Simulation summary

DFT-HSE06 gives the half-Heusler ZrNiGe(110) surface (slab thickness = 4.1 Å) (remark: doubtful: it includes the strain energy of another functional's geometry) a surface energy of 2.09 J/m².